Simulation summary

crystal, system, method, remark, "W 4f7/2 binding energy (referenced to the Fermi level, calibrated to one measured line) [eV]", W 4f7/2 binding energy shift relative to the substrate peak [eV], initial-state component of the W 4f7/2 binding energy shift with respect to the substrate line [eV], final-state contribution to the W 4f7/2 core-level shift relative to the substrate peak [eV]
W(110) (clean surface), "surface W atom (bonded to H and 10 W, and to Cl of the adsorbate; level with the adsorbate-free surface's top heavy atom) beside reacted HfCp2Cl2 (split into C10H9ClHf (on W), H (on W) and Cl (on W)), 0.88 nm⁻² coverage", r2SCAN ΔSCF on r2SCAN+rVV10 geometries, "its lab check passed, but had no case like this; other products may be lower", 31.35, -0.04, 0.09, -0.13